DFT results

Sr2Mg2Pd2SnGe3 (space group C2) by PET-OMat-S (machine-learned potential) => transverse elastic wave velocity in the polycrystal 2.321 km s⁻¹, Θ_D (elastic) 272.9 K